Relaxed structures from a DFT study of Mn on In's site at the In core of the 90° Shockley partial in InP (F-43m)

They can include metastable forms and reference structures, such as a clean host or a free molecule. Learned potentials proposed many of the starting structures, and made any amorphous part.

The defect in the dipole's cell (In287MnP288, charge +1, net moment 3 μB), relaxed in r2SCAN:
576
Lattice="20.4103 -20.5032 0.021 22.9027 20.5032 -0.0398 0 0 16.707" pbc="T T T"
P 11.417 -10.676 0.021
P 21.136 -7.265 0.004
P 28.303 -7.26 0.003
In 8.967 -6.366 0.012
In 23.546 -6.401 0.001
In 30.702 -6.425 0.025
P 30.782 -3.859 0.011
P 37.7 -3.925 -0.001
P 8.885 -3.801 0.012
P 23.689 -3.839 -0.003
In 3.983 -2.979 0.004
In 18.917 -2.992 -0.004
P 3.611 -0.432 0.023
In 8.335 0.457 0.033
P 36.884 2.935 -0.009
P 22.051 2.986 -0.012
In 17.345 3.89 -0.004
In 24.474 3.865 -0.014
P 17.422 6.434 0.006
P 24.592 6.42 -0.006
P 31.881 6.356 0.038
In 34.307 7.244 -0.008
In 19.819 7.277 -0.003
In 27.015 7.267 -0.001
P 12.651 9.81 -0.009
P 19.838 9.829 0.004
P 27.055 9.829 -0.007
In 15.047 10.638 0.034
In 22.235 10.693 -0.009
In 29.475 10.686 0.006
P 22.19 13.252 -0.016
P 29.454 13.254 -0.016
In 17.397 14.031 -0.004
In 24.596 14.106 -0.023
In 19.647 17.495 -0.034
In 31.864 3.777 0.112
P 15.01 13.184 0.09
In 14.602 0.622 0.159
In 33.187 -3.083 0.29
P 33.936 -0.612 0.902
P 36.011 -0.626 1.741
In 11.926 0.626 1.662
P 12.748 -3.747 1.946
In 12.671 -6.329 2.034
P 30.042 -0.495 2.007
In 25.366 0.446 1.99
In 40.874 0.448 2.027
P 11.411 3.088 2.034
In 6.757 3.911 2.04
In 9.06 7.299 2.037
In 23.238 17.513 2.045
P 22.877 20.062 2.021
P 17.638 -17.508 2.084
In 20.05 -16.65 2.086
P 19.92 -14.096 2.089
P 27.084 -14.051 2.068
In 15.032 -13.271 2.096
In 22.326 -13.243 2.086
P 15.036 -10.69 2.091
P 22.288 -10.686 2.087
P 29.448 -10.666 2.081
In 31.858 -9.886 2.093
In 10.213 -9.777 2.114
In 17.464 -9.828 2.094
In 24.687 -9.823 2.086
P 31.846 -7.35 2.095
P 17.514 -7.258 2.097
P 24.72 -7.267 2.087
P 10.23 -7.189 2.102
In 19.942 -6.408 2.092
In 27.118 -6.418 2.086
P 27.222 -3.86 2.077
P 5.241 -3.813 2.104
P 20.089 -3.845 2.095
In 36.518 -3.139 2.102
In 15.257 -2.964 2.064
In 22.516 -2.971 2.08
In 29.619 -3.036 2.094
In 7.663 -2.915 2.13
P 15.821 -0.448 2.125
P 22.917 -0.428 2.053
In 4.831 0.434 2.107
In 18.228 0.437 2.09
P 4.405 2.975 2.067
P 18.48 2.986 2.083
P 25.695 2.992 2.061
In 35.548 3.716 2.078
In 28.153 3.822 2.072
In 20.884 3.855 2.08
In 13.783 3.967 2.09
P 35.509 6.313 2.068
P 20.995 6.411 2.086
P 28.237 6.39 2.081
P 13.836 6.492 2.09
In 30.672 7.233 2.13
In 16.245 7.273 2.1
In 23.399 7.281 2.084
P 16.247 9.815 2.118
P 23.436 9.84 2.082
P 30.703 9.815 2.094
In 18.639 10.667 2.095
In 25.848 10.699 2.08
P 18.591 13.219 2.094
P 25.819 13.261 2.07
In 20.978 14.089 2.075
In 28.236 14.127 2.075
P 20.849 16.646 2.055
In 34.228 -6.533 2.225
P 7.302 -0.367 2.207
P 33.032 2.883 2.25
P 34.168 -3.995 2.412
In 32.348 0.416 2.649
P 12.358 -0.463 3.93
P 39.587 -0.434 4.049
In 28.816 0.428 4.039
In 37.101 0.427 3.989
In 11.626 -2.936 4.102
P 3.567 -0.445 4.145
P 26.425 -0.437 4.132
In 1.157 0.433 4.136
P 14.925 2.99 4.143
P 36.859 2.97 4.147
P 7.872 3.11 4.147
In 39.3 3.837 4.127
In 10.248 3.969 4.149
P 10.254 6.503 4.127
P 24.448 16.65 4.138
In 19.647 17.529 4.131
P 21.236 -17.522 4.176
In 23.633 -16.66 4.178
P 16.281 -14.106 4.178
P 23.51 -14.107 4.177
In 18.703 -13.249 4.177
In 25.899 -13.245 4.175
P 11.421 -10.688 4.193
P 18.678 -10.688 4.178
P 25.854 -10.695 4.176
In 28.247 -9.86 4.172
In 13.835 -9.781 4.174
In 21.093 -9.833 4.177
P 21.137 -7.272 4.177
P 28.247 -7.321 4.177
P 13.862 -7.196 4.156
In 30.66 -6.586 4.189
In 16.31 -6.374 4.183
In 23.543 -6.405 4.174
In 9.028 -6.256 4.194
P 30.639 -4.063 4.167
P 37.711 -3.898 4.203
P 16.425 -3.804 4.192
P 23.679 -3.847 4.169
P 9.06 -3.646 4.197
In 3.949 -2.99 4.179
In 18.894 -2.973 4.179
In 26.084 -2.985 4.163
P 19.312 -0.433 4.219
In 14.728 0.432 4.245
In 21.757 0.437 4.168
P 29.348 2.946 4.183
P 22.068 2.986 4.163
In 17.318 3.846 4.177
In 24.491 3.856 4.153
P 31.876 6.347 4.242
P 17.407 6.4 4.186
P 24.608 6.418 4.164
In 34.309 7.228 4.162
In 12.651 7.307 4.18
In 19.805 7.257 4.176
In 27.029 7.277 4.165
P 12.642 9.842 4.178
P 19.83 9.811 4.178
P 27.077 9.846 4.164
In 15.053 10.624 4.214
In 22.226 10.681 4.171
In 29.5 10.724 4.174
P 22.18 13.238 4.162
P 29.508 13.306 4.158
In 17.399 14.049 4.188
In 24.582 14.095 4.155
In 31.846 3.768 4.333
P 15.031 13.161 4.266
In 8.361 0.595 4.364
In 32.926 -3.12 4.49
P 32.247 -0.631 5.129
In 10.832 0.602 5.652
P 30.166 -0.628 5.949
P 36.132 -0.499 6.134
In 40.839 0.433 6.144
In 29.58 -3.123 6.241
In 25.327 0.46 6.247
P 11.434 3.043 6.182
In 13.817 3.878 6.245
In 28.117 3.852 6.244
P 13.835 6.428 6.245
In 9.057 7.298 6.226
P 25.804 13.239 6.242
In 20.978 14.097 6.248
In 28.218 14.098 6.239
P 20.842 16.656 6.224
In 23.231 17.524 6.223
P 22.876 20.076 6.187
P 17.611 -17.519 6.26
In 20.03 -16.663 6.266
P 19.908 -14.106 6.269
P 27.082 -14.062 6.276
In 22.316 -13.253 6.27
In 15.076 -13.227 6.269
P 15.054 -10.659 6.26
P 22.279 -10.694 6.269
P 29.448 -10.664 6.263
In 31.852 -9.865 6.291
In 10.216 -9.78 6.28
In 17.48 -9.816 6.265
In 24.678 -9.832 6.265
P 17.526 -7.253 6.261
P 24.706 -7.277 6.266
P 31.846 -7.327 6.301
P 10.231 -7.193 6.277
In 19.951 -6.405 6.264
In 27.107 -6.446 6.269
In 12.67 -6.319 6.269
P 5.205 -3.852 6.259
P 27.186 -3.893 6.264
P 20.095 -3.845 6.261
P 12.741 -3.732 6.279
In 22.52 -2.976 6.26
In 36.512 -3.047 6.275
In 7.613 -2.932 6.263
In 15.242 -2.926 6.306
P 6.994 -0.442 6.283
P 22.91 -0.432 6.265
In 4.628 0.423 6.282
In 18.115 0.434 6.32
P 4.38 2.98 6.254
P 18.481 2.978 6.263
P 25.672 3.002 6.255
In 20.887 3.844 6.254
In 35.643 3.84 6.277
In 6.746 3.893 6.26
P 20.997 6.402 6.261
P 28.225 6.411 6.262
P 35.559 6.4 6.253
In 16.231 7.257 6.276
In 23.401 7.268 6.253
In 30.659 7.259 6.306
P 16.243 9.804 6.3
P 23.433 9.827 6.256
P 30.699 9.832 6.269
In 18.637 10.654 6.267
In 25.844 10.68 6.252
P 18.598 13.205 6.266
In 34.239 -6.522 6.369
P 15.66 -0.388 6.442
P 33.22 2.94 6.431
P 34.194 -3.979 6.485
In 33.849 0.464 6.819
P 10.549 -0.459 7.989
In 29.114 0.437 8.192
In 37.372 0.402 8.169
P 13.889 -7.229 8.339
In 26.095 -2.958 8.345
In 11.269 -2.919 8.266
P 39.764 -0.451 8.279
P 26.621 -0.429 8.26
In 21.729 0.44 8.346
P 36.885 2.934 8.346
P 7.937 2.974 8.311
P 29.382 2.976 8.311
P 15.002 3.105 8.342
In 39.301 3.849 8.324
In 10.28 3.92 8.267
In 24.475 3.863 8.345
P 24.591 6.418 8.349
P 10.252 6.46 8.299
In 34.307 7.243 8.345
In 12.653 7.267 8.329
P 12.648 9.805 8.341
P 27.05 9.822 8.347
In 22.238 10.695 8.344
P 29.44 13.238 8.336
P 22.186 13.252 8.338
In 24.591 14.104 8.33
P 24.461 16.661 8.312
In 19.648 17.496 8.322
P 21.23 -17.524 8.358
In 23.626 -16.66 8.365
P 16.284 -14.095 8.361
P 23.517 -14.101 8.36
In 18.705 -13.241 8.361
In 25.901 -13.209 8.358
P 11.417 -10.677 8.374
P 18.676 -10.679 8.358
P 25.876 -10.658 8.355
In 13.841 -9.803 8.356
In 21.091 -9.826 8.357
In 28.276 -9.815 8.353
P 21.136 -7.264 8.357
P 28.303 -7.261 8.358
In 8.95 -6.382 8.366
In 16.329 -6.398 8.357
In 23.545 -6.399 8.355
In 30.702 -6.425 8.378
P 30.782 -3.859 8.364
P 37.7 -3.925 8.353
P 8.854 -3.826 8.36
P 16.471 -3.84 8.358
P 23.688 -3.837 8.351
In 3.968 -2.983 8.355
In 18.917 -2.988 8.358
P 3.563 -0.441 8.419
P 19.315 -0.448 8.379
In 1.131 0.426 8.355
In 8.174 0.398 8.359
P 22.055 2.987 8.351
In 17.374 3.907 8.354
P 17.44 6.448 8.361
P 31.88 6.355 8.391
In 19.832 7.286 8.351
In 27.014 7.262 8.354
P 19.842 9.836 8.358
In 15.044 10.637 8.387
In 29.47 10.675 8.36
P 15.009 13.184 8.443
In 17.397 14.031 8.35
In 31.863 3.776 8.465
In 33.187 -3.084 8.643
In 14.523 0.598 8.553
P 33.938 -0.613 9.255
In 12.006 0.629 9.746
P 36.012 -0.627 10.095
P 12.732 -3.703 10.307
In 25.37 0.446 10.348
P 11.426 3.069 10.344
P 17.636 -17.509 10.443
In 20.048 -16.651 10.449
P 19.919 -14.097 10.447
P 27.095 -14.08 10.429
In 22.324 -13.243 10.446
P 15.037 -10.692 10.447
P 22.288 -10.686 10.443
P 29.45 -10.679 10.435
In 31.857 -9.889 10.443
In 17.464 -9.83 10.449
In 24.686 -9.822 10.444
P 31.845 -7.353 10.448
P 24.72 -7.267 10.441
P 10.232 -7.19 10.45
In 19.943 -6.409 10.448
In 27.118 -6.418 10.441
In 12.665 -6.291 10.393
P 27.223 -3.86 10.431
In 22.517 -2.971 10.437
In 29.62 -3.037 10.448
In 15.256 -2.932 10.421
P 30.042 -0.495 10.359
P 22.926 -0.429 10.418
In 40.87 0.447 10.394
P 4.415 2.972 10.424
P 18.48 2.978 10.448
P 25.696 2.992 10.42
In 35.547 3.716 10.432
In 28.154 3.822 10.427
In 6.784 3.873 10.39
In 20.878 3.85 10.443
In 13.784 3.967 10.391
P 35.508 6.312 10.421
P 20.995 6.407 10.442
P 28.237 6.389 10.436
P 13.84 6.495 10.434
In 9.069 7.282 10.391
In 16.246 7.276 10.447
In 23.397 7.278 10.439
P 23.433 9.837 10.436
P 30.704 9.814 10.448
In 18.64 10.669 10.448
In 25.845 10.694 10.434
P 18.591 13.22 10.448
P 25.813 13.256 10.423
In 20.978 14.09 10.43
In 28.229 14.118 10.426
P 20.848 16.646 10.411
In 23.237 17.512 10.402
P 22.872 20.061 10.406
In 15.031 -13.272 10.451
In 10.215 -9.776 10.466
P 17.516 -7.262 10.454
P 5.226 -3.824 10.452
P 20.092 -3.848 10.454
In 36.518 -3.14 10.456
In 7.647 -2.934 10.48
P 15.795 -0.429 10.533
In 4.819 0.429 10.486
In 18.191 0.426 10.489
In 30.673 7.233 10.485
P 16.248 9.819 10.47
In 34.227 -6.534 10.578
P 7.288 -0.388 10.599
P 33.032 2.883 10.603
P 34.168 -3.996 10.765
In 32.349 0.416 11.001
P 11.973 -0.318 12.195
In 37.096 0.427 12.345
In 11.576 -2.849 12.445
P 39.58 -0.436 12.409
In 28.821 0.428 12.393
P 21.251 -17.521 12.534
In 23.65 -16.662 12.536
P 16.28 -14.107 12.532
P 23.516 -14.109 12.533
In 25.909 -13.254 12.526
In 18.701 -13.25 12.532
P 11.42 -10.687 12.547
P 18.678 -10.689 12.532
P 25.858 -10.702 12.529
In 28.251 -9.867 12.524
In 13.832 -9.775 12.524
In 21.091 -9.834 12.531
P 21.139 -7.275 12.53
P 28.248 -7.326 12.529
P 13.86 -7.189 12.503
In 30.66 -6.588 12.542
In 16.309 -6.373 12.537
In 23.544 -6.405 12.527
In 9.024 -6.272 12.54
P 30.64 -4.065 12.52
P 16.421 -3.808 12.544
P 23.682 -3.848 12.523
P 9.048 -3.673 12.538
In 3.957 -2.994 12.535
In 18.888 -2.977 12.535
In 26.087 -2.985 12.517
P 3.596 -0.446 12.54
P 26.432 -0.438 12.486
In 1.178 0.434 12.511
In 14.473 0.438 12.546
In 21.762 0.435 12.532
P 29.35 2.947 12.538
P 14.875 2.987 12.482
P 22.066 2.985 12.525
P 36.856 2.969 12.501
P 7.941 3.067 12.492
In 17.277 3.832 12.519
In 39.298 3.836 12.483
In 10.313 3.937 12.472
In 24.488 3.855 12.511
P 17.396 6.39 12.535
P 24.605 6.416 12.52
P 10.268 6.479 12.478
In 19.794 7.25 12.527
In 34.309 7.229 12.516
In 12.654 7.309 12.521
In 27.027 7.276 12.52
P 12.643 9.844 12.529
P 19.827 9.806 12.532
P 27.074 9.844 12.518
In 22.223 10.678 12.525
In 29.496 10.72 12.527
P 22.181 13.236 12.517
P 29.503 13.3 12.509
In 17.399 14.048 12.543
In 24.584 14.094 12.51
P 24.454 16.651 12.494
In 19.647 17.528 12.487
P 37.711 -3.899 12.558
P 19.325 -0.441 12.587
P 31.876 6.348 12.597
In 15.054 10.624 12.566
P 15.03 13.161 12.62
In 8.55 0.567 12.668
In 31.847 3.769 12.687
In 32.926 -3.121 12.844
P 32.248 -0.632 13.482
Mn 11.055 0.623 14.151
P 30.168 -0.629 14.303
P 36.127 -0.5 14.488
In 40.839 0.434 14.498
P 11.4 2.98 14.549
P 22.875 20.073 14.543
P 17.615 -17.518 14.613
In 20.035 -16.663 14.617
P 19.909 -14.106 14.622
P 27.1 -14.078 14.621
In 22.317 -13.253 14.62
In 15.074 -13.227 14.621
P 15.053 -10.659 14.608
P 22.28 -10.694 14.621
P 29.453 -10.672 14.615
In 31.855 -9.866 14.644
In 10.216 -9.78 14.635
In 17.479 -9.819 14.618
In 24.678 -9.832 14.613
P 17.527 -7.257 14.612
P 24.707 -7.277 14.618
P 10.231 -7.192 14.628
In 19.952 -6.409 14.617
In 27.108 -6.448 14.62
In 12.664 -6.304 14.606
P 20.098 -3.852 14.612
P 27.188 -3.894 14.617
P 5.228 -3.835 14.616
P 12.719 -3.715 14.601
In 29.581 -3.124 14.594
In 22.522 -2.98 14.613
In 36.511 -3.047 14.629
In 7.647 -2.943 14.61
In 15.219 -2.937 14.647
P 7.187 -0.414 14.643
P 22.926 -0.439 14.618
In 4.761 0.429 14.626
In 18.064 0.432 14.638
In 25.338 0.459 14.602
P 4.424 2.978 14.603
P 18.449 2.973 14.61
P 25.676 3.002 14.609
In 20.865 3.84 14.606
In 35.641 3.841 14.631
In 6.798 3.874 14.6
In 13.752 3.891 14.563
In 28.119 3.853 14.599
P 13.825 6.436 14.598
P 20.988 6.399 14.614
P 28.226 6.412 14.616
P 35.558 6.4 14.606
In 9.074 7.287 14.572
In 16.225 7.253 14.623
In 23.395 7.267 14.606
P 23.433 9.828 14.61
P 30.699 9.834 14.623
In 18.636 10.651 14.62
In 25.846 10.685 14.606
P 18.598 13.202 14.62
P 25.813 13.247 14.596
In 20.978 14.096 14.602
In 28.229 14.108 14.593
P 20.846 16.655 14.578
In 23.236 17.522 14.579
P 31.846 -7.328 14.655
In 34.238 -6.523 14.723
P 15.569 -0.381 14.713
In 30.659 7.261 14.661
P 16.241 9.8 14.653
P 34.193 -3.98 14.84
P 33.219 2.939 14.785
In 33.846 0.464 15.174
P 10.781 -0.393 16.368
In 29.117 0.436 16.546
In 37.368 0.403 16.52
In 11.308 -2.909 16.63
P 39.758 -0.453 16.628
P 26.626 -0.431 16.615
In 10.305 3.937 16.617
P 21.243 -17.523 16.703
In 23.641 -16.661 16.705
P 16.284 -14.094 16.713
P 23.521 -14.102 16.705
In 18.705 -13.241 16.712
In 25.903 -13.206 16.691
P 18.676 -10.679 16.711
P 25.877 -10.656 16.701
In 13.842 -9.805 16.703
In 21.091 -9.827 16.709
In 28.277 -9.814 16.7
P 13.888 -7.232 16.674
In 16.329 -6.401 16.702
P 16.467 -3.84 16.696
In 26.096 -2.96 16.698
P 19.307 -0.45 16.685
In 1.164 0.429 16.686
In 21.728 0.439 16.68
P 7.958 3.004 16.692
P 29.384 2.976 16.665
P 14.93 3.131 16.692
In 39.301 3.85 16.675
P 10.258 6.471 16.664
In 12.657 7.274 16.687
P 24.473 16.665 16.666
